Simulation summary

Task: estimate the r2SCAN meta-GGA result for the orthorhombic PbHgCd4O4(BO3)2(111) surface [Pnma].
Answer: surface energy 0.88 J/m2